{"formula": "decomposition of adsorbed Al(C2H5)2 to adsorbed Al(C2H5) and adsorbed C2H5 on Al-terminated θ-CuAl2(001)", "xc": "RPBE//rev-vdW-DF2", "remark": "this method puts whole depositions too far uphill", "reaction energy E_rxn, non-interacting separate adsorbates [eV]": -0.38}
{"formula": "amorphous 1:3:2 indium-gallium-zinc oxide", "case": "In atom (bonded to 5 O; 3.95 Å from the defect) at interstitial H (charge +1; as a hydroxyl; nearest metals Zn at 2.5 Å, In at 2.7 Å, Zn at 2.8 Å, Ga at 3.0 Å and Zn at 3.0 Å)", "xc": "LAK on r2SCAN geometries", "remark": "such values missed their lab check, which had only other elements; a learned potential made the glass", "QCC C_Q for In-115 [MHz]": 408}
{"formula": "P42/nmc-phase Hf0.5Zr0.5O2 whose cation sites are 6.25% Al and whose O sites are 1.56% vacant, the vacancies compensating the dopant", "case": "clamped to the polar phase's (111) plane at +3% biaxial strain, in its own lowest orientation, one quasi-random Hf15Zr15Al2O63 cell", "xc": "DFT-LDA", "remark": "not checked against measurements; the tetragonal cell is distorted, and is tetragonal only on average", "shortest edge length of the pseudo-cubic unit cell [Å]": 5.047, "intermediate pseudocubic lattice parameter [Å]": 5.054, "largest of the three pseudocubic cell lengths [Å]": 5.167}
{"formula": "hexagonal GaN", "case": "complex formed by a fluorine interstitial defect and a fluorine interstitial defect, charge -2, atom: N with 4 Ga at 1.87 to 2.05 Å, 2.5 Å from the defect", "xc": "PBEsol ΔSCF on r2SCAN geometries", "remark": "such values missed their lab check", "N 1s core-level shift relative to the perfect crystal [eV]": -2.20}
{"formula": "gas-phase dissociation of the weakly bound complex NiCl2(OH2)⁻ into NiCl(OH2) and Cl⁻", "xc": "ωB97M-V//ωB97X-D3(BJ)", "remark": "not checked against measurements", "E_diss at 0 K [eV]": 2.34}
{"formula": "reaction Sc(CH3NC(CH3)NCH2)(Me-amd)* → Sc(Me-amd)* + CH3NC(CH3)NCH2* on Al/Sc-terminated Al3Sc(111)", "case": "Me-amd: N,N'-dimethylacetamidinate", "xc": "r2SCAN+rVV10//rev-vdW-DF2", "remark": "this method puts whole depositions too far uphill", "reaction energy E_rxn, non-interacting separate adsorbates [eV]": 0.42}
{"formula": "Fe2P-type Pd2Si", "xc": "TASK", "remark": "not checked against measurements", "total Fermi surface area, summed over both spins [Å⁻²]": 16.5, "average Fermi velocity [×10⁵ m/s]": 8.34, "Fermi-level DOS per atom [states/(eV atom)]": 0.179}
{"formula": "Cu_2 on H-terminated Ge(100)-(2×1), one H per dimer atom", "case": "unreacted with the surface", "xc": "GGA-PBEsol", "remark": "the same calculation in r2SCAN+rVV10 missed its lab check; rests on an intact structure that is metastable against reacting with the surface", "energy of the heaped or upright form less the flat-lying form [eV]": 0.75}
{"formula": "B2 ScRu", "sg": "Pm-3m", "xc": "r2SCAN + Boltzmann transport with electron-phonon scattering", "remark": "this method missed its lab check", "ρph(295 K) [μΩ-cm]": 6.72, "phonon-limited electron mean free path at 295 K, calculated as ρλ divided by the phonon-limited resistivity [nm]": 9.69}
{"formula": "gaseous [InH]2", "xc": "PBE0-D3(BJ)", "coordination bond length In-H, central atom to ligand [Å]": 2.052, "IAO charge on the central In [e]": 0.22, "net atomic charge of the central indium atom by Bader partitioning [e]": 0.50, "intramolecular distance between the two central atoms [Å]": 3.346}
{"formula": "isolated neutral Ba–Ta atom pair", "case": "lowest electronic state found, head-on collision, by centre-of-mass energy", "xc": "scalar-relativistic CCSD(T)", "remark": "not checked against measurements; lacks spin-orbit coupling, which matters here; less sure, as one determinant describes the pair poorly", "distance of closest approach at 1 eV [Å]": 2.229, "distance of closest approach at 3 eV [Å]": 2.057, "distance of closest approach at 10 eV [Å]": 1.826}
{"formula": "gas-phase protolysis Ru(C2H5)Cp(CO)2 + HCl → RuCpCl(CO)2 + C2H6", "xc": "ωB97M-V//ωB97X-D3(BJ)", "remark": "this method missed its lab check on activation energies; one step's saddle wasn't found in DFT", "relative enthalpy ΔH of the singlet TS in step 1 of 2 at 298 K (separated reactants as zero) [kJ mol⁻¹]": 76.2}
{"formula": "Cu (111), bare", "case": "reaction Ru(dmbd)(CO)3 → Ru(dmbd)(CO)2* + CO* (Ru(dmbd)(CO)3 = tricarbonyl(2,3-dimethylbutadiene)ruthenium) at a full inhibitor layer of butylphosphonic acid (bound by BuPO3H2 → PC4H10O3* + ½ H2; 5.4 per nm²), less one molecule per cell,, 1.48 nm² cell, gas at 10 Pa", "xc": "transition-state theory on optB88-vdW//r2SCAN+rVV10", "remark": "not checked against measurements; a higher saddle may lie on the way; from a constrained structure, not a true saddle; the inhibitors move aside, over an unknown barrier; the product can fall back, so it assumes a further step that takes 1 s; the reference layer relaxed to a lower form; the top may be a constrained point on the way into the layer; with estimated vibrations", "log10 of net reaction events per site per second at 150 °C, disregarding competing reactions": -33.9, "log10 of net reaction events per site per second at 250 °C, disregarding competing reactions": -30.6, "log10 of net reaction events per site per second at 350 °C, disregarding competing reactions": -28.3}
{"formula": "SiHMe3 adsorbed on bare InP(110)", "case": "coverage 0.68 per nm², intact", "xc": "r2SCAN+rVV10", "remark": "this method missed its lab check", "binding energy to the surface (negative if bound) [eV]": -0.69}
{"formula": "the gas-phase dissociative electron attachment e⁻ + SnMe2(CF3) → SnMe2⁻ + CF3", "xc": "B2GP-PLYP-D3(BJ)//ωB97X-D3(BJ)", "remark": "not checked against measurements", "thermodynamic threshold (T = 0 K) [eV]": 0.93}
{"formula": "low (α) cristobalite SiO2(101) with 4.9 nm⁻² single silanols, after F substitution of 3.7 nm⁻² OH", "case": "1.63 nm² cell", "xc": "HSE06//r2SCAN+rVV10", "Ev of the slab relative to E_vac [eV]": -9.76, "slab EC relative to the vacuum level [eV]": -1.75}
{"formula": "Si-terminated C49-TiSi2(021) slab (cell edges a < c < b) with adsorbed Si2Cl6", "xc": "detailed balance with unit sticking on r2SCAN+rVV10//rev-vdW-DF2", "remark": "the same calculation in rev-vdW-DF2 missed its lab check on binding energies", "log10 of the thermal desorption rate constant k_des in s⁻¹ at 200 °C": 12.5, "log10 of the thermal desorption rate constant k_des in s⁻¹ at 300 °C": 13.2, "log10 of the thermal desorption rate constant k_des in s⁻¹ at 400 °C": 13.7}
{"formula": "amorphous 1:1:4 indium-gallium-zinc oxide", "case": "Zn atom (bonded to 4 O; 2.23 Å from the defect) at interstitial H (charge -1; as a hydroxyl; nearest metals Zn at 2.2 Å, Zn at 2.7 Å, In at 2.7 Å, Zn at 2.7 Å and Zn at 2.8 Å)", "xc": "HSE06 on r2SCAN geometries", "remark": "such values missed their lab check; a learned potential made the glass; it may ionize in a larger cell; metals trap two of the electrons, and in HSE06 such forms are almost never as stable as charge +1", "⁶⁷Zn NMR quadrupolar coupling parameter C_Q [MHz]": 34.6}
{"formula": "an isolated pair of neutral Y and Tc atoms", "case": "lowest electronic state found, head-on collision, by centre-of-mass energy", "xc": "scalar-relativistic PBE0", "remark": "not checked against measurements", "distance of closest approach at 1000 eV [Å]": 0.660, "distance of closest approach at 3000 eV [Å]": 0.470}
{"formula": "gas-phase reaction Sn(tBu)(NMe2)3 + H2O → Sn(tBu)(NMe2)2(OH) + HNMe2", "xc": "ωB97M(2)//PBE0-D3(BJ)", "remark": "not checked against measurements", "reaction enthalpy at 298 K [kJ mol⁻¹]": -31.8}
{"formula": "amorphous 2:2:1 indium-gallium-zinc oxide", "case": "H atom (of a hydroxyl; nearest O at 0.989 and 1.82 Å; its O has Zn at 2.01 Å (which has 4 O), In at 2.25 Å (5 O), In at 2.27 Å (6 O)) at interstitial H (charge -1; as a hydroxyl; nearest metals Zn at 2.6 Å, In at 2.7 Å, In at 2.8 Å, In at 3.0 Å and Ga at 3.2 Å)", "xc": "r²SCAN", "remark": "such values missed their lab check, which had only other elements; a learned potential made the glass; metals trap two of the electrons, and in HSE06 such forms are almost never as stable as charge +1; includes a lasting rearrangement of the glass", "electric quadrupole coupling constant C_Q of the ²H nucleus [MHz]": 0.225, "η (EFG)": 0.02}
{"formula": "amorphous 1:2:1 indium-gallium-zinc oxide", "case": "Ga atom (bonded to 5 O at 1.84 to 2.09 Å), defect-free, quenched sample 1", "xc": "HSE06 on r2SCAN geometries", "remark": "such values missed their lab check; a learned potential made the glass", "nuclear quadrupole coupling constant C_Q of ⁷¹Ga [MHz]": -11.8}
{"formula": "model 2 of the SiO2/Si(001) interface", "case": "Si atom (bonded to 1 O at 1.66 Å and 3 Si at 2.34 to 2.46 Å; 2.9 Å from the defect's centre; 2.0 Å into the Si from the interface) at interstitial H (charge 0; spin moment 1 μB; 0.1 Å into the Si from the interface) in a stack", "xc": "HSE06 ΔSCF", "remark": "atoms' shifts narrowly missed their lab check; one small model of the interface; the mean of any spin-split line; the frozen core made Si's shifts 12% too large in test molecules", "Si 2p BE shift (zero at the mean line inside defect-free Si) [eV]": 1.27}
{"formula": "the gas-phase dissociative ionization e⁻ + InMe2Ph → InMe2 + Ph⁺ + 2 e⁻", "xc": "ωB97M-V//ωB97X-D3(BJ)", "remark": "not checked against measurements", "thermodynamic threshold (T = 0 K) [eV]": 11.30}
{"formula": "amorphous Si44N62H26 (a model of SiN:H at 20 at.% H concentration)", "case": "one CO molecule", "xc": "transition-state theory on r2SCAN on r2SCAN+rVV10 geometries", "remark": "not checked against measurements; the glass is a bond-switching model; for the intact gas, which may also react with the glass; uncertain by an order of magnitude or more; a real film may be far more permeable; in some cells what the saddle joins is unconfirmed, or the gas reacts beyond the saddle", "base-10 logarithm of the dilute-gas permeability P in mol/(m s Pa) at 25 °C, median across 5 cells": -66.4, "base-10 logarithm of the dilute-gas permeability P in mol/(m s Pa) at 200 °C, median across 5 cells": -47.8, "base-10 logarithm of the dilute-gas permeability P in mol/(m s Pa) at 400 °C, median across 5 cells": -38.3}
{"formula": "wurtzite GaN with Sc on 41.7% of the cation sites", "case": "(0001) film at +3% biaxial strain, one quasi-random Ga28Sc20N48 cell, single domain", "xc": "GGA-PBEsol", "remark": "not checked against measurements", "C11 [GPa]": 244, "C12 [GPa]": 125, "C13 [GPa]": 115, "C33 [GPa]": 127, "C44 [GPa]": 88}
{"formula": "Ce:ZrO2 in the antipolar Pbca phase, 6.25 cation% Ce", "case": "clamped to the polar phase's (001) plane at 0% biaxial strain, in its own lowest orientation, one quasi-random Zr30Ce2O64 cell", "xc": "r2SCAN+rVV10", "average effective coordination number of Ce": 6.8, "average bond distance of Ce to its bonded neighbors [Å]": 2.264, "average effective coordination number of Zr": 6.8, "average bond distance of Zr to its bonded neighbors [Å]": 2.152, "average effective coordination number of O": 3.4, "average bond distance of O to its bonded neighbors [Å]": 2.155}
{"formula": "Al7BN8", "sg": "Cm", "case": "Ta on Al's site, an ordered alloy, on the 4b site with 4 N neighbours at a mean 1.90 Å", "xc": "HSE", "remark": "a charge may not be stable; the carriers may be the host's own; a further charge may be stable", "lowest stable charge state [e]": -3}
{"formula": "Ni5Ga3Sn2", "sg": "Cmcm", "case": "r2SCAN structure, axes a < c < b", "xc": "r²SCAN", "Sharvin conductance per unit area through the (111) plane [×10¹⁵ S/m²]": 0.681}
{"formula": "the gas-phase reaction SnCl(NMe2)3 → Sn(NMe2)3 + Cl", "xc": "a collision-limit estimate on r2SCAN-D4//PBE0-D3(BJ)", "remark": "not checked against measurements", "upper-limit estimate of log10(k∞ / s⁻¹) at T = 200 °C": -21.0, "upper-limit estimate of log10(k∞ / s⁻¹) at T = 300 °C": -14.3, "upper-limit estimate of log10(k∞ / s⁻¹) at T = 400 °C": -9.6}
{"formula": "ordered Hf0.5Zr0.5O2", "sg": "#65", "case": "fluorine dopant on an oxygen site, on the 4g site with 1 Hf + 2 Zr neighbours at a mean 2.10 Å", "xc": "HSE", "remark": "a lower state may be missing; a charge may not be stable; this method missed its lab check on levels", "free-to-bound emission linewidth at room temperature (hole capture in charge state 0) [eV]": 0.68}
{"formula": "model of the native oxide film on cobalt, wurtzite CoO(0001) with bridging OH at a surface density of 5.7 nm⁻²", "case": "reaction [C4H9S]* + HfCl4 → Cl* + [C4H9S]HfCl3 at a full inhibitor layer of butanethiol (bound by BuSH + OH* → C4H9S* + H2O; 5.7 per nm²), less one molecule per cell,, 1.40 nm² cell", "xc": "optB88-vdW//r2SCAN+rVV10", "remark": "not checked against measurements; from a constrained structure, not a true saddle; the constraint may raise the top; the products lie above the transition state; this method nearly closes the oxide's gap", "TS energy relative to separated reactants [eV]": 0.48}